First-principles data

Ba2CN2Cl2 in C2/m (on the lattice of Eu2CN2Cl2) was studied in HSE, where its calculated direct gap Eg,dir equals 5.311 eV.